Calculated properties

According to r²SCAN+rVV10, a 5-atom Zn cluster on monolayer MoSe2 (lowest heaped or upright form) has a minimum intra-cluster Zn-Zn bond length of 2.55 Å, a closest contact with a surface Se atom of 3.01 Å, a Bader net charge on the supported cluster (positive = electron-deficient) of 0.32 e, a Hirshfeld net spin population N↑ − N↓ of the cluster of 0.0 Bohr magnetons and an adhesion energy from a single-point free-cluster reference at the supported geometry (positive if bound) of 0.92 eV.
At the TASK level, As_Ga near the interface of pseudomorphic In<sub>0.5</sub>Ga<sub>0.5</sub>As on InP(001) (In<sub>0.5</sub>Ga<sub>0.5</sub>As side of interface 1, depth 2.3 Å, 4 As first neighbours) (remark: one site in one model; the same calculation in HSE06 missed its lab check) shows a thermodynamic charge-state transition energy (+2/+1) from the valence band top of In<sub>0.5</sub>Ga<sub>0.5</sub>As of 0.10 eV and a thermodynamic charge-state transition energy (+1/0) from the valence band top of In<sub>0.5</sub>Ga<sub>0.5</sub>As of 0.43 eV.
According to r²SCAN ΔSCF on r²SCAN+rVV10 geometries, an O atom (bonded to 2 H, and to Hf of the surface; donating an H bond to O) of intact adsorbed H2O on hydroxylated monoclinic HfO2(-111), with 2.3 terminal OH, 2.3 bridging OH and 2.3 H2O per nm² (coverage 0.76 per nm²) (remark: its lab check passed, but had no case like this) has a BE(O 1s) relative to E<sub>vac</sub> of the surface prior to adsorption (single-line experimental calibration) of 538.13 eV, a binding energy offset of the oxygen 1s photoemission peak from the substrate's own peak of 3.39 eV, an initial-state term of ΔE<sub>B</sub>(O 1s) relative to the substrate line of 1.61 eV and an O 1s final-state shift vs. the substrate line of 1.78 eV.
According to r2SCAN, W5Si3 in I4/mcm (W5Si3-type structure, in shear on (110) along [1-11], other stresses relaxed) has a ΔV/V<sub>0</sub> at shear strain γ = 21% of 3.0 %, a ΔV/V<sub>0</sub> at shear strain γ = 22.8% of 3.5 % and a ΔV/V<sub>0</sub> at shear strain γ = 24.5% of 4.0 %.
According to optB86b-vdW on r²SCAN geometries, solute Mn atoms in PtAl<sub>2</sub> (platinum dialuminide) in Fm-3m, No. 225 (rich limits from the elemental reference phases or the onset of spontaneous vacancy formation, neglecting secondary compound phases) (remark: the same calculation in r2SCAN missed its lab check) has an equilibrium activation energy Q for diffusion via Al vacancies in the Pt-rich limit, measured from its lowest-energy site of 1.91 eV and an equilibrium activation energy for diffusion by the Al vacancy mechanism, relative to its most stable site (Al-rich limit) of 4.12 eV.
At the HSE06 on r²SCAN geometries level, a Zn atom (neighbours O at 1.93, 1.95 and 2.07 Å; H at 1.68 Å; nearest metal Ga at 3.03 Å; 1.68 Å from the defect) at an O vacancy holding one H (charge -1; as H on metal; the missing O was bonded to 2 In, 1 Ga and 1 Zn; nearest metals In at 1.7 Å, Ga at 1.8 Å, Zn at 2.3 Å, In at 2.5 Å and Zn at 3.8 Å) in amorphous InGaZnO_x (In/Ga/Zn molar ratio 4/1/1) (remark: such values missed their lab check; a learned potential made the glass; metals trap two of the electrons, and in HSE06 such forms are almost never as stable as charge +1) shows a ⁶⁷Zn quadrupolar coupling constant C_Q of -23.6 MHz and an asymmetry parameter of the nuclear quadrupole interaction of 0.31.
According to RPBE//rev-vdW-DF2, the decomposition of SiHCl<sub>3</sub>* to SiCl<sub>3</sub>* + H* over silicon-terminated tetragonal MoSi<sub>2</sub>(112) with preadsorbed fluorine (14.5 atoms/nm²) (supercell area of 1.24 nm²) (remark: the layer has a lower arrangement that the search missed; the surface itself rearranges; the layer rearranges into a higher form than its reference, and a lower one may exist; may include a further rebuilding of the surface) has a saddle-point energy with respect to the gaseous reactant of 2.61 eV and a coverage-induced shift of the transition-state energy from its clean-surface value, both relative to the gas phase of 1.71 eV.
According to transition-state theory on r²SCAN+rVV10, the reaction CH3* + H* → CH4(g) (recombinative desorption) at neighbouring atoms of two dimers in one row (Ge-CH3 and Ge-H) on (001)-(2×1) surface of Ge, clean away from the reaction site (2.56 nm² supercell) (remark: this method missed its lab check on barriers) has a common logarithm of the reaction rate constant over the barrier (s⁻¹) at T = 300 °C of -9.2, a common logarithm of the reaction rate constant over the barrier (s⁻¹) at T = 400 °C of -5.8 and a common logarithm of the reaction rate constant over the barrier (s⁻¹) at T = 500 °C of -3.4.
According to PBEsol on r²SCAN geometries, vacancy-assisted palladium migration in AlNTi<sub>2</sub> in P6<sub>3</sub>/mmc, No. 194 (occupying the Al lattice site, associated with a missing Al atom) (remark: not checked against measurements) has a binding energy of the solute–vacancy pair (positive values mean binding) of -0.06 eV.
According to HSE06-D3//r²SCAN+rVV10, EtOH adsorbed on GaN(0001), with H on three in four of the top Ga atoms (adsorbed without dissociation, 0.95/nm²) (remark: not checked against measurements; the slab has an unscreened polarization field) has an energy of adsorption, negative when adsorption is favorable of -1.60 eV.
At the r²SCAN+rVV10 level, the etch step (*NH)2(*O)SiF + HF(g) + HF(g) → (*NH)2SiF2 + *OH + HF(g) (HF breaking the Si-O back bond, with a second HF as the proton's relay) on amorphous Si<sub>2</sub>N<sub>2</sub>O with surface concentrations [NH<sub>2</sub>] = 1.7 nm⁻², [OH] = 3.4 nm⁻² and [NH] = 3.4 nm⁻² (Si center with initial d(Si–F) = 1.59 Å, d(Si–O) = 1.64 Å and d(Si–N) = 1.69, 1.71 Å, breaking the 1.64 Å bond, cell area 1.18 nm²) (remark: one patch of a glass that a learned potential made; one site of one small amorphous model; the surface is metastable, as it has a lower form) shows a HOMO level of the slab before the etch step (E<sub>vac</sub> = 0) of -5.53 eV and a lowest unoccupied orbital energy of the initial slab on the absolute vacuum scale of -1.09 eV.
According to r2SCAN, an O atom (bonded to 3 Ga; 3.28 Å from the defect) at an O vacancy (charge 0; the missing O was bonded to 3 Ga; nearest metals Ga at 1.5 Å, Ga at 1.5 Å, Ga at 2.0 Å, Ga at 3.2 Å and Zn at 3.3 Å) in amorphous oxide of Ga and Zn in the atomic ratio 5:1 (remark: not checked against measurements; a learned potential made the glass; with the core hole its sign may differ) has an initial-state O 1s core-level binding energy shift relative to the O average in the defect-free film of 0.42 eV and an initial-state O 1s core-level binding energy shift relative to the same atom in the defect-free structure of -0.32 eV.
At the r²SCAN+rVV10 level, a normal Si-O bond in the near-interface region of SiO<sub>2</sub> on the polar faces of 4H-SiC (1.7 Å into the amorphous SiO2 from interface 1, the Si face, (0001), of 4H-SiC against SiO2, total charge 0, reaction: among the atoms of Si-O + HF, a step that breaks F-H and forms Si-F and O-H) (remark: one path at one site in one model; a more direct path may be much lower; not checked against measurements) shows an E<sub>TS</sub> relative to neutral site + HF(g) of 1.18 eV.
At the ωB97X-D3(BJ) level, the gas-phase protolysis Hf(N(CH3)2)4 + CH3CH(CH3)OH → Hf(CH3CH(CH3)O)(N(CH3)2)3 + HN(CH3)2 shows an entropy change from separated reactants to the transition state on the singlet potential energy surface at 298 K and 1 bar of -202.7 J/(mol K) and a zero-point energy of the singlet transition state relative to the separated reactants of -0.9 kJ mol⁻¹.
At the r2SCAN level, an extra Ir atom in amorphous Zr2Al2O7 (charge +2, Fermi level at mid-gap, mean over cells' lowest sites) (remark: not checked against measurements; a learned potential made the glass) shows an E<sub>sol</sub> vs. bulk Ir of 3.56 eV and an E<sub>sol</sub> (ref. free Ir atom) of -3.54 eV.
At the rev-vdW-DF2 level, the band of the antisymmetric Si-C stretch of CH3 bonded to Si (mixed with the rock of CH3 bonded to Si; 2 modes per cell) at the reacting site before the step O-SiMe3* + AlCl3 → O-AlCl2* + SiMe3Cl (earlier: SiMe3(NMe2) binds at O-H and loses NMe2 as HNMe2) on α-cristobalite SiO2(101) with 4.9 single silanols per nm² (1.6 nm² cell) shows an average length of the bonds undergoing the stretching vibration of 1.871 Å.
At the transition-state theory on RPBE with PBEsol's prefactor level, a single Mo adatom at a close-packed step, with Co in every second site of its edge, of Mo(110) (remark: the same calculation in r2SCAN+rVV10 missed its lab check on barriers; the added element's arrangement is assumed; the prefactor is assumed, and may be tenfold off) shows a per-path rate constant for interlayer hopping down the step at 25 °C of 0.00074 s⁻¹, a per-path rate constant for interlayer hopping down the step at 100 °C of 0.94 s⁻¹, a per-path rate constant for interlayer hopping down the step at 250 °C of 3300 s⁻¹ and a per-path rate constant for interlayer hopping down the step at 400 °C of 300000 s⁻¹.
According to r²SCAN molecular dynamics, one impact of a neutral 5 eV F atom on dimerized Si(100) (2×1) with a single Br chemisorbed on every dimer atom (θ<sub>i</sub> = 0°, b = 0.93 Å from Br at +2.1 Å and 0.70 Å from Si at 0 Å relative to the top, T<sub>slab</sub> = 0 K, depth positive below the host's top atom and negative above) (remark: one trajectory, not a mean) has a depth of the projectile at t = 1.2 fs of -5.36 Å, a depth of the projectile at t = 9.6 fs of -4.73 Å, a depth of the projectile at t = 18 fs of -4.10 Å, a depth of the projectile at t = 26.4 fs of -3.47 Å, a depth of the projectile at t = 30.9 fs of -3.22 Å and a depth of the projectile at t = 38.3 fs of -3.05 Å.
According to r²SCAN-D4//ωB97X-D3(BJ), the reactant complex of the gas-phase protolysis SiH(CH3)(OH)2 + H2O → SiH(OH)3 + CH4 (singlet) (remark: not checked against measurements) has a H(298 K) − ΣH(free reactants, 298 K) of -27.8 kJ mol⁻¹.
According to r²SCAN on HSE06 geometries, a monovacancy neighboring beryllium on a lattice site in C (carbon) in Fd-3m, No. 227 (charge +1, spin 1/2, about Cs symmetry, nucleus: C with 3 C at 1.50 to 1.51 Å, 4.1 Å from the atom with the most spin) (remark: may not be the lowest state of this charge) has a site spin magnetisation (Voronoi-cell integration) of 0.266 electrons.
According to r2SCAN, the 11 non-hydroxyl O atoms (those within 4 Å of the defect) at interstitial H (charge +1; as a hydroxyl; nearest metals In at 2.6 Å, In at 2.7 Å, In at 3.1 Å, In at 3.3 Å and In at 3.4 Å) in In<sub>2</sub>O<sub>3</sub> in the amorphous state (remark: not checked against measurements; a learned potential made the glass; includes a lasting rearrangement of the glass; without the cell's charged background, about 0.2 eV higher per unit of positive charge) has an average initial-state O 1s BE shift vs. the same atoms in the defect-free cell of -0.04 eV.
According to TASK on r²SCAN+rVV10 geometries, 2H-MoS2 (P63/mmc) with V on 3.12% of the Mo sites (5.8×10²⁰ cm⁻³) (bulk layered crystal, periodic array of neutral dopants, at the undoped r2SCAN+rVV10 lattice, no spin-orbit coupling) (remark: the same calculation in HSE06 missed its lab check; the band edge that is followed isn't the host's outermost in this method) has a calculated E<sub>g</sub>(charged) − E<sub>g</sub>(neutral) for the undoped host with as many holes in jellium of 0.005 eV.
At the LAK on r²SCAN geometries level, an O atom (bonded to 1 In, 1 Ga and 1 Zn; 3.73 Å from the defect) at an O vacancy holding one H (charge +1; as H on metal; the missing O was bonded to 1 Ga and 3 Zn; nearest metals Zn at 2.0 Å, Zn at 2.2 Å, Ga at 2.3 Å, Zn at 2.7 Å and Zn at 3.3 Å) in amorphous InGaZnO_x (In/Ga/Zn molar ratio 2/1/2) (remark: such values missed their lab check; a learned potential made the glass) shows a C_Q (e²qQ/h) of ¹⁷O of 5.18 MHz.
At the HSE06 level, an O atom (bonded to 1 C at 1.44 Å and 1 Al at 1.75 Å with an angle of 138°; 2.4 Å from the defect's centre; 0.5 Å into the amorphous Al2O3 from the interface at the C face (000-1) of 4H-SiC) at an O vacancy (charge -1; spin moment 1 μB; 1.8 Å into the amorphous Al2O3 from the interface at the C face (000-1) of 4H-SiC) in a stack of Al2O3 on 4H-SiC(0001) (remark: one small model of the interface) shows a ground-state IAO charge of O of -0.65 e.
According to RPBE//rev-vdW-DF2, CCCC(CF<sub>2</sub>)O adsorbate on Al/Cu-terminated η2-CuAl(001) slab (axes b < c < a) (remark: the same calculation in rev-vdW-DF2 missed its lab check) has an E<sub>form</sub> using CH<sub>4</sub>, H<sub>2</sub>O, HF and H<sub>2</sub> gases as references of 10.68 eV.
According to optB88-vdW//rev-vdW-DF2, HCOOH adsorbed on Ir(111) precovered with 1.9 acac per nm² (1.61 nm² cell, acac: acetylacetonate) (remark: the same calculation in rev-vdW-DF2 missed its lab check on clean surfaces) has an E<sub>ad</sub> (negative = bound) of -0.83 eV.
At the LDA level, wz-GaN:Be,Sn with 8.33% Be and 8.33% Sn as percentages of all cation sites (zero stress, single Ga<sub>40</sub>Be<sub>4</sub>Sn<sub>4</sub>N<sub>48</sub> SQS, homogeneous polarization switching via the nonpolar h-BN-like phase) (remark: the same calculation in r2SCAN+rVV10 missed its lab check; real films switch at far lower fields) shows an intrinsic switching field from the maximum slope of the energy path, forward of 33.9 MV/cm and an intrinsic coercive field from the maximum slope of the switching path, backward of 33.9 MV/cm.
According to RPBE//r²SCAN+rVV10, the reaction BH3(g) → BH2* + H* (dissociative adsorption; BH2 goes to the Ge atom and H to the Si atom) at the two atoms of one dimer (bare Si and bare Ge) on clean Si<sub>0.5</sub>Ge<sub>0.5</sub>(001)-(2×1), coherently strained to the Si lattice constant (−2.0%) (2.36 nm² supercell) (remark: r2SCAN+rVV10 missed its lab check on barriers; one random arrangement of the alloy) has a forward reaction barrier from the adsorbed state of 0.14 eV and a ΔE‡ measured from the infinitely separated reactants of -1.04 eV.
At the transition-state theory on r²SCAN+rVV10 level, the etch step (*N)2GeF2 + HF(g) → (*N)GeF3···*NH (HF adding across the Ge-N back bond; once the site has reacted with 1 HF; Ge in place of the reacting Si atom; the site also has a dative bond to *NH2) on β-Si<sub>3</sub>N<sub>4</sub>(0001) with a NH<sub>2</sub> coverage of 6.0 nm⁻² and a NH coverage of 6.0 nm⁻² (1.50 nm² supercell) (remark: this method missed its lab check on barriers) shows a log10 of the reaction rate per free site (s⁻¹) from the gas at 1 Torr and 250 °C of 4.3, a log10 of the reaction rate per free site (s⁻¹) from the gas at 1 Torr and 600 °C of 3.3, a log10 of the kinetic constant in s⁻¹ for the adsorbed molecule passing over the barrier at 25 °C of 1.3, a log10 of the kinetic constant in s⁻¹ for the adsorbed molecule passing over the barrier at 250 °C of 6.0 and a log10 of the kinetic constant in s⁻¹ for the adsorbed molecule passing over the barrier at 600 °C of 8.5.
According to TASK on r²SCAN geometries, rutile GeO2 (P42/mnm) with Sb on 6.25% of the Ge sites (2.2×10²¹ cm⁻³) (periodic array of neutral dopants, at the undoped r2SCAN lattice, no spin-orbit coupling) (remark: the same calculation in HSE06 missed its lab check) has a BM shift (undoped host, RBA, same electron density n) of 1.802 eV, a rigid-band electron optical effective mass of the undoped host at equal carrier density of 0.562 m0 and a rigid-band unscreened plasma energy of the pristine host at equal electron density of 2.34 eV.
According to RPBE on r²SCAN geometries, solute Rh atoms in Ti<sub>5</sub>Si<sub>3</sub> (pentatitanium trisilicide) in P6<sub>3</sub>/mcm, No. 193 (rich limits from the elemental reference phases or the onset of spontaneous vacancy formation, neglecting secondary compound phases) (remark: not checked against measurements; this route is in doubt) has a Q<sub>int</sub> (equilibrium, Ti-rich, from the most stable site) of 1.76 eV and a Q<sub>int</sub> (equilibrium, Si-rich, from the most stable site) of 2.06 eV.
According to PBEsol on HSE06 geometries, rhodium substituting for zirconium in monoclinic zirconium dioxide (charge 0, spin 1/2, about C1 symmetry, nucleus: Zr with 7 O at 2.06 to 2.28 Å, 3.41 Å from the atom with the most spin) (remark: hardly checked against measurements for such a metal; the isotropic part lacks core polarization) has a b(⁹¹Zr) (axial hf coupling, A∥ = a + 2b) of -1.11 MHz.